{"compound": "trigonal BaSi2", "space_group": "P-3m1", "system": "at 4 GPa", "method": "r²SCAN", "electron-phonon resistivity at 300 K [micro-ohm cm]": 25.7}
{"compound": "MgTiGa2", "space_group": "P4/mmm", "method": "r²SCAN", "electron-phonon resistivity at 300 K [micro-ohm cm]": 10.7}
{"compound": "Zr2Ni4ZnAl", "space_group": "P-3m1", "method": "r²SCAN", "electron-phonon resistivity at 300 K [micro-ohm cm]": 25.1}
{"compound": "ZrAgZn2", "space_group": "Fm-3m", "method": "r²SCAN", "electron-phonon resistivity at 300 K [micro-ohm cm]": 27.9}
{"compound": "In2GaNSb2", "space_group": "P3m1", "method": "GGA-PBEsol", "remark": "doubtful", "electron-phonon resistivity at 300 K [micro-ohm cm]": 113.6}
{"compound": "Mg3Ir2RhAl3", "space_group": "P-62m", "method": "r²SCAN", "electron-phonon resistivity at 300 K [micro-ohm cm]": 16.1}
{"compound": "WVGe2Si2", "space_group": "Amm2", "method": "GGA-PBEsol", "electron-phonon resistivity at 300 K [micro-ohm cm]": 15.6}
{"compound": "TiRh4Zn2Mg", "space_group": "P4/mmm", "method": "GGA-PBEsol", "electron-phonon resistivity at 300 K [micro-ohm cm]": 9.8}
{"compound": "Ru5Ni", "space_group": "P-6m2", "method": "GGA-PBEsol", "electron-phonon resistivity at 300 K [micro-ohm cm]": 10.5}
{"compound": "PtCuAl4", "space_group": "R-3m", "method": "GGA-PBEsol", "electron-phonon resistivity at 300 K [micro-ohm cm]": 6.8}
{"compound": "SrRuGe3", "space_group": "I4mm", "method": "r²SCAN", "electron-phonon resistivity at 300 K [micro-ohm cm]": 53.4}
{"compound": "TiMoPtCu", "space_group": "Pmmm", "method": "r²SCAN", "electron-phonon resistivity at 300 K [micro-ohm cm]": 16.7}